isotropic Eliashberg theory in r2SCAN gives Nb$_2$Ti$_3$Ge$_3$ (P6$_3$/mcm, #193) an isotropic Eliashberg T$_c$ of 0.5 K. isotropic Eliashberg theory in r2SCAN gives SnIn$_2$HgAu$_2$ (P$\bar{4}$m2, #115) an isotropic Eliashberg T$_c$ of 0.4 K. isotropic Eliashberg theory in r2SCAN gives V$_2$TaC (Cmcm, #63) an isotropic Eliashberg T$_c$ of 0.0 K. isotropic Eliashberg theory in r2SCAN gives Ti$_3$ZnN$_2$ (P6$_3$/mmc, #194) an isotropic Eliashberg T$_c$ of 0.3 K. isotropic Eliashberg theory in r2SCAN predicts that Ag$_3$Li (I4/mmm, #139) has an isotropic Eliashberg T$_c$ of 0.0 K. isotropic Eliashberg theory in r2SCAN gives SrRuSi2 (P21/m) an isotropic Eliashberg T$_c$ of 0.0 K. isotropic Eliashberg theory in r2SCAN gives Hf3TaAl2C2 (P3m1) an isotropic Eliashberg T$_c$ of 0.0 K. isotropic Eliashberg theory in r2SCAN predicts that ScBC (P6$_3$/mmc, #194) has an isotropic Eliashberg T$_c$ of 0.0 K. isotropic Eliashberg theory in r2SCAN predicts that Sc2Cu2Zn15 (R-3m) has an isotropic Eliashberg T$_c$ of 0.5 K. isotropic Eliashberg theory in r2SCAN gives Zr$_8$Mg (Cmcm, #63) (spin-orbit: if heavy) an isotropic Eliashberg T$_c$ of 2.0 K. isotropic Eliashberg theory in r2SCAN gives HfCu4Ag (F-43m) an isotropic Eliashberg T$_c$ of 0.4 K. isotropic Eliashberg theory in PBEsol predicts that CaTi2N3 (P-3m1) has an isotropic Eliashberg T$_c$ of 7.0 K. isotropic Eliashberg theory in PBEsol predicts that Sc2SbO (Pmmn) (remark: relaxed again into space group P4/nmm) has an isotropic Eliashberg T$_c$ of 0.1 K. isotropic Eliashberg theory in r2SCAN predicts that Ta$_3$Si$_2$ (P4/mbm, #127) has an isotropic Eliashberg T$_c$ of 4.1 K. isotropic Eliashberg theory in r2SCAN gives NbSc$_5$N$_4$ (C2/m, #12) an isotropic Eliashberg T$_c$ of 0.0 K. isotropic Eliashberg theory in PBEsol predicts that Y2Re3Ru (P63/mmc) has an isotropic Eliashberg T$_c$ of 7.7 K. isotropic Eliashberg theory in r2SCAN gives InNb$_5$ (Cmmm, #65) an isotropic Eliashberg T$_c$ of 3.4 K. isotropic Eliashberg theory in r2SCAN gives TaZrC$_2$ (P4/mmm, #123) an isotropic Eliashberg T$_c$ of 6.1 K. isotropic Eliashberg theory in PBEsol predicts that cherepanovite (RhAs) has an isotropic Eliashberg T$_c$ of 0.3 K. Experiment gives it a superconducting temperature of 0.58 K (B31). isotropic Eliashberg theory in r2SCAN predicts that In$_2$Ba (Imma, #74) (spin-orbit: if heavy) has an isotropic Eliashberg T$_c$ of 0.0 K. isotropic Eliashberg theory in r2SCAN predicts that Ga$_8$Ag$_3$Tb$_3$ (Immm, #71) has an isotropic Eliashberg T$_c$ of 0.0 K. isotropic Eliashberg theory in r2SCAN predicts that Zr$_8$C$_4$N (R$\bar{3}$m, #166) has an isotropic Eliashberg T$_c$ of 0.0 K. isotropic Eliashberg theory in r2SCAN gives SnIn$_6$Mg$_2$ (P$\bar{1}$, #2) an isotropic Eliashberg T$_c$ of 3.6 K. isotropic Eliashberg theory in r2SCAN predicts that Ni$_5$CaSi$_2$ (Immm, #71) has an isotropic Eliashberg T$_c$ of 0.0 K. isotropic Eliashberg theory in r2SCAN predicts that CuSr$_2$GeSi$_2$ (Fmmm, #69) has an isotropic Eliashberg T$_c$ of 0.0 K. isotropic Eliashberg theory in r2SCAN predicts that Ga$_4$Mg$_7$Sr$_3$ (C2/m, #12) has an isotropic Eliashberg T$_c$ of 0.2 K. isotropic Eliashberg theory in PBEsol gives Al$_4$Ca$_3$Si$_6$ (P$\bar{3}$m1, #164) an isotropic Eliashberg T$_c$ of 0.0 K. isotropic Eliashberg theory in PBEsol gives Tc$_2$Si (I4/mmm, #139) an isotropic Eliashberg T$_c$ of 0.8 K. isotropic Eliashberg theory in r2SCAN predicts that MgB (R$\bar{3}$m, #166) has an isotropic Eliashberg T$_c$ of 1.0 K. isotropic Eliashberg theory in r2SCAN predicts that Pd2AsSe (P21/c) has an isotropic Eliashberg T$_c$ of 3.2 K. isotropic Eliashberg theory in PBEsol predicts that Ta2Te (P4/nmm) has an isotropic Eliashberg T$_c$ of 6.2 K. isotropic Eliashberg theory in PBEsol predicts that Zn$_3$NiY$_3$Ge$_2$ (P$\bar{6}$2m, #189) has an isotropic Eliashberg T$_c$ of 0.0 K.